formula; system; functional; remark; reaction energy (from the free gas and the empty glass, negative if favourable) [eV]
densified amorphous SiO2 network; reaction Si-O + H2 → Si-H + H-O of one molecule with one Si-O bond, minimum over the sampled bonds of this type; r²SCAN+rVV10; "this method missed its lab check on reaction energies; the glass is a bond-switching model"; 0.28